Computed values

According to ωB97M-V//r2SCAN+rVV10, the reaction AlCl2* + F* + SiCl4(g) → AlCl3* + SiFCl3(g) at a top Al atom (originally bonded to 5 F) on alpha-AlF$_{3}$ (01$\bar{1}$2), 5-fold coordinated site (1.92 nm² cell) (remark: not checked against measurements; a state may be metastable) has a ligand uptake energy (negative = exothermic) of 1.16 eV.
At the ωB97M-V//r2SCAN+rVV10 level, the reaction Hf* + CH3COOH(g) → Hf(CH3COO)* + H* (on O) at a top Hf atom (originally bonded to 5 O) on clean amorphous HfO$_{2}$ surface (1.19 nm² cell) (remark: not checked against measurements; one patch of a glass that a learned potential made) shows a ligand uptake energy (negative = exothermic) of -3.08 eV.